{"compound": "YVRh₂Sb₂", "space_group": "No. 31", "method": "DFT-HSE06", "calculated least direct gap [eV]": 1.30, "calculated band gap with spin-orbit coupling [eV]": 0.96, "calculated least direct gap with spin-orbit coupling [eV]": 1.29}
{"compound": "Cs₂CeI₄Cl₂", "space_group": "No. 12", "method": "r²SCAN+rVV10", "distance to the next valence band [eV]": 0.07}
{"compound": "Mg₂NbPt₃Bi₃", "space_group": "No. 9", "method": "DFT-r2SCAN", "plasma frequency [eV]": 0.42, "rms Fermi velocity [×10⁵ m/s]": 1.75, "resistivity times mean free path [×10⁻¹⁶ Ω m²]": 554, "lowest plasma frequency [eV]": 0.34, "highest plasma frequency [eV]": 0.48, "resistivity times mean free path along best axis [×10⁻¹⁶ Ω m²]": 458}
{"compound": "Y3Rh9Ga3Si2", "space_group": "P-62m", "method": "DFT-r2SCAN", "remark": "metallic, and in good metals electrons carry most of the heat", "bulk over shear modulus": 2.75, "longitudinal sound speed [km/s]": 5.28, "transverse sound speed [km/s]": 2.62, "mean sound speed [km/s]": 2.94, "Debye temperature [K]": 349, "minimum lattice thermal conductivity [W/(m K)]": 0.93}
{"compound": "NdIrSi", "space_group": "No. 198", "system": "193Ir Mössbauer spectroscopy", "method": "DFT-r2SCAN", "isomer shift against Ir metal (Ir) [mm/s]": 1.57}
{"compound": "C₂H₈N₄O₆Zn", "space_group": "No. 2", "method": "r²SCAN+rVV10", "hole mass (at 17° from the normal to the ab plane) [m_e]": 6.8, "hole mass (at 5° from [110]) [m_e]": 16}
{"compound": "MgSb₂S₄", "space_group": "No. 12", "method": "GW (G0W0 from r²SCAN)", "calculated least direct gap [eV]": 2.76, "quasiparticle weight at valence top": 0.76, "quasiparticle weight at conduction bottom": 0.80, "calculated band gap with spin-orbit coupling [eV]": 2.18, "calculated least direct gap with spin-orbit coupling [eV]": 2.73}
{"compound": "Mg₆Rh₂Pt", "space_group": "No. 164", "method": "DFT-r2SCAN", "nearest neighbours (Mg–Pt) [Å]": 2.55, "nearest neighbours (Mg–Rh) [Å]": 2.66}